Calculated properties

DFT-HSE06 run on Cs2IrOCl5 (Cmcm) finished: calculated bandgap energy = 2.8 eV
DFT-r2SCAN run on Pd₂SrZn₃ (No. 191) finished: volume = 18 Å3/atom